First-principles data

r2SCAN gives the (100) surface of orthorhombic ErIrGa in #62 (Er-terminated, with Ga beneath) a vertical relaxation of surface erbium (negative towards the centre of the slab) of -0.21 angstrom. r2SCAN gives the (101) surface of tetragonal GdCo2Si2 in #139 (Si-terminated, with Co beneath) a vertical relaxation of surface silicon (negative towards the centre of the slab) of 0.04 angstrom. r2SCAN predicts that the (110) surface of orthorhombic Al2GeO5 in #63 (terminated by 2 O, with O beneath) has a vertical relaxation of surface oxygen (negative towards the centre of the slab) of 0.00 angstrom. r2SCAN predicts that the (001) surface of Al2(B3O7)(OH) in Pnma (ending in O over 2 Al) has a vertical relaxation of surface oxygen (negative towards the centre of the slab) of -1.42 angstrom.